First-principles data

* orthorhombic Au6Pd5Sc [Immm]: DFT (r2SCAN) imaginary part of the dielectric constant due to interband transitions at 0.5 eV 61, imaginary part of the dielectric constant due to interband transitions at 0.75 eV 36, imaginary part of the dielectric constant due to interband transitions at 1 eV 26, imaginary part of the dielectric constant due to interband transitions at 1.25 eV 24, imaginary part of the dielectric constant due to interband transitions at 1.5 eV 24, imaginary part of the dielectric constant due to interband transitions at 2 eV 19
* monoclinic Zn4Ag2Ca3 [C2/m]: DFT (r2SCAN) imaginary part of the dielectric constant due to interband transitions at 3 eV 4.1, imaginary part of the dielectric constant due to interband transitions at 5 eV 3.9
* SrMgPd [P-62m]: DFT (r2SCAN) imaginary part of the dielectric constant due to interband transitions at 3 eV 6.6, imaginary part of the dielectric constant due to interband transitions at 5 eV 2.4
* Cu5Ag2 [C2/m]: DFT (r2SCAN) imaginary part of the dielectric constant due to interband transitions at 0.5 eV 38, imaginary part of the dielectric constant due to interband transitions at 0.75 eV 17, imaginary part of the dielectric constant due to interband transitions at 1 eV 6.7, imaginary part of the dielectric constant due to interband transitions at 1.25 eV 3.3, imaginary part of the dielectric constant due to interband transitions at 1.5 eV 1.9, imaginary part of the dielectric constant due to interband transitions at 2 eV 5.9
* rhombohedral BiAgO3 [R-3]: DFT (r2SCAN) imaginary part of the dielectric constant due to interband transitions at 0.5 eV 9.5, imaginary part of the dielectric constant due to interband transitions at 0.75 eV 4.9, imaginary part of the dielectric constant due to interband transitions at 1 eV 4.5, imaginary part of the dielectric constant due to interband transitions at 1.25 eV 5.3, imaginary part of the dielectric constant due to interband transitions at 1.5 eV 5.3, imaginary part of the dielectric constant due to interband transitions at 2 eV 5.0
* tetragonal AlPdSr [P4/nmm]: DFT (r2SCAN) imaginary part of the dielectric constant due to interband transitions at 3 eV 4.9, imaginary part of the dielectric constant due to interband transitions at 5 eV 3.3
* trigonal AlNi6Hf2 [P-3m1]: DFT (r2SCAN) imaginary part of the dielectric constant due to interband transitions at 3 eV 13, imaginary part of the dielectric constant due to interband transitions at 5 eV 7.2
* tetragonal ZnCa12Sr3 [P4/mmm]: DFT (r2SCAN) imaginary part of the dielectric constant due to interband transitions at 0.5 eV 53, imaginary part of the dielectric constant due to interband transitions at 0.75 eV 27, imaginary part of the dielectric constant due to interband transitions at 1 eV 19, imaginary part of the dielectric constant due to interband transitions at 1.25 eV 17, imaginary part of the dielectric constant due to interband transitions at 1.5 eV 10, imaginary part of the dielectric constant due to interband transitions at 2 eV 4.2
* tetragonal InPd2La2 [P4/mbm]: DFT (r2SCAN) imaginary part of the dielectric constant due to interband transitions at 0.5 eV 71, imaginary part of the dielectric constant due to interband transitions at 0.75 eV 55, imaginary part of the dielectric constant due to interband transitions at 1 eV 29, imaginary part of the dielectric constant due to interband transitions at 1.25 eV 21, imaginary part of the dielectric constant due to interband transitions at 1.5 eV 19, imaginary part of the dielectric constant due to interband transitions at 2 eV 13
* orthorhombic AlHf4N2 [Cmcm]: DFT (r2SCAN) imaginary part of the dielectric constant due to interband transitions at 0.5 eV 41, imaginary part of the dielectric constant due to interband transitions at 0.75 eV 33, imaginary part of the dielectric constant due to interband transitions at 1 eV 29, imaginary part of the dielectric constant due to interband transitions at 1.25 eV 22, imaginary part of the dielectric constant due to interband transitions at 1.5 eV 23, imaginary part of the dielectric constant due to interband transitions at 2 eV 17
* Cm2SiAt2 [P-3m1]: r2SCAN+rVV10 imaginary part of the dielectric constant due to interband transitions at 3 eV 4.6, imaginary part of the dielectric constant due to interband transitions at 5 eV 8.9
* hexagonal Ir3Ni [P-6m2]: DFT (r2SCAN) imaginary part of the dielectric constant due to interband transitions at 0.5 eV 215, imaginary part of the dielectric constant due to interband transitions at 0.75 eV 122, imaginary part of the dielectric constant due to interband transitions at 1 eV 71, imaginary part of the dielectric constant due to interband transitions at 1.25 eV 44, imaginary part of the dielectric constant due to interband transitions at 1.5 eV 36, imaginary part of the dielectric constant due to interband transitions at 2 eV 32
* monoclinic Sb4As3Se [Pm]: r2SCAN+rVV10 imaginary part of the dielectric constant due to interband transitions at 3 eV 14, imaginary part of the dielectric constant due to interband transitions at 5 eV 3.6
* Zr2TcPd [Fm-3m]: DFT (r2SCAN) imaginary part of the dielectric constant due to interband transitions at 3 eV 16, imaginary part of the dielectric constant due to interband transitions at 5 eV 9.2
* monoclinic Bi2AuAgBa [P21/m]: r2SCAN+rVV10 imaginary part of the dielectric constant due to interband transitions at 3 eV 12, imaginary part of the dielectric constant due to interband transitions at 5 eV 6.6
* tetragonal AgMg2Y2 [I4/mmm]: DFT (r2SCAN) imaginary part of the dielectric constant due to interband transitions at 0.5 eV 56, imaginary part of the dielectric constant due to interband transitions at 0.75 eV 48, imaginary part of the dielectric constant due to interband transitions at 1 eV 40, imaginary part of the dielectric constant due to interband transitions at 1.25 eV 19, imaginary part of the dielectric constant due to interband transitions at 1.5 eV 21, imaginary part of the dielectric constant due to interband transitions at 2 eV 16